1. gas-phase reaction Rh(Me-amd)(CO)2 + Cl → Rh(CH3NC(CH2)NCH3)(CO)2 + HCl, Me-amd: N,N'-dimethylacetamidinate: ωB97X-D3(BJ) Hirshfeld partial charge on the Rh atom of the first product 0.22 e, Cl-H distance (new bond, second product) 1.28 Å, Mayer bond order of the new Cl-H bond in the second product 0.99, Hirshfeld partial charge q(Cl) in the second product -0.13 e